Calculated properties

Crystal; System; Theory; Remark; Thermodynamic energy threshold E_thr at 0 K [eV]
gas-phase ion-pair formation e⁻ + BCpMe2 → BMe2⁺ + Cp⁻ + e⁻; -; CCSD(T)//ωB97X-D3(BJ); not checked against measurements; 7.96
gas-phase dissociative ionization e⁻ + Zr(NH2)3(NMe2) → Zr(NH2)2(NMe2)⁺ + NH2 + 2 e⁻; -; CCSD(T)//ωB97X-D3(BJ); not checked against measurements; 9.81
gas-phase dissociative electron attachment e⁻ + ScCl2(OSiMe3) → ScCl2⁻ + OSiMe3; -; B2GP-PLYP-D3(BJ)//ωB97X-D3(BJ); not checked against measurements; 4.48
gas-phase ion-pair formation e⁻ + Fe(C6H6)(C4H6) → Fe(C6H6)⁻ + 1,3-C4H6⁺ + e⁻; ligand: butadiene; B2GP-PLYP-D3(BJ)//ωB97X-D3(BJ); "not checked against measurements; the double hybrid and the other functionals disagree; a ground state's spin is unsure"; 12.46
the gas-phase dissociative ionization e⁻ + BMe2(hfac) → BMe2⁺ + hfac + 2 e⁻; hfac: hexafluoroacetylacetonato; B2GP-PLYP-D3(BJ)//ωB97X-D3(BJ); not checked against measurements; 11.72
the gas-phase dissociative ionization e⁻ + Nb(NtBu)F → NbF + NtBu⁺ (rearranged) + 2 e⁻; -; CCSD(T)//ωB97X-D3(BJ); "not checked against measurements; some of this molecule's thresholds have a large triples correction"; 11.80
gas-phase dissociative ionization e⁻ + SiMe3(CH2tBu) → SiMe2(CH2tBu) + CH3⁺ + 2 e⁻; -; CCSD(T)//ωB97X-D3(BJ); not checked against measurements; 13.69
gas-phase dissociative ionization e⁻ + Mo(CO)5(thf) → Mo(CO)4(thf) + CO⁺ + 2 e⁻; thf: tetrahydrofuran; B2GP-PLYP-D3(BJ)//ωB97X-D3(BJ); not checked against measurements; 15.54
gas-phase ion-pair formation e⁻ + TeMe(SMe) → TeMe⁻ + SMe⁺ (rearranged) + e⁻; -; r2SCAN-D4//ωB97X-D3(BJ); not checked against measurements; 8.46
gas-phase dissociative electron attachment e⁻ + NbCl4(NHMe) → NbCl3(NHMe) + Cl⁻; -; CCSD(T)//ωB97X-D3(BJ); "not checked against measurements; some of this molecule's thresholds have a large triples correction"; -0.45
gas-phase ion-pair formation e⁻ + Hf(NMe2)(OH) → Hf(OH)⁻ + NMe2⁺ (rearranged) + e⁻; -; B2GP-PLYP-D3(BJ)//ωB97X-D3(BJ); not checked against measurements; 9.89
reaction SeH(NiPr2)(g) + e⁻ → SeH⁻(g) + NiPr2(g); -; CCSD(T)//ωB97X-D3(BJ); not checked against measurements; -0.18
the gas-phase ion-pair formation e⁻ + NbCl5(NMe3) → NbCl4(NMe3)⁺ + Cl⁻ + e⁻; -; r2SCAN-D4//ωB97X-D3(BJ); not checked against measurements; 6.36
gas-phase dissociative electron attachment e⁻ + IrCp(NCMe) → Ir(NCMe) + Cp⁻; NCMe: acetonitrile; PBE0-D3(BJ)//ωB97X-D3(BJ); not checked against measurements; 3.01
gas-phase dissociative electron attachment e⁻ + SiCl2(NHtBu) → SiCl2 + NHtBu⁻; -; CCSD(T)//ωB97X-D3(BJ); not checked against measurements; 1.74
gas-phase dissociative electron attachment e⁻ + Ti(OMe)3(OSiMe3) → Ti(OMe)3 + OSiMe3⁻; -; PBE0-D3(BJ)//ωB97X-D3(BJ); not checked against measurements; 1.93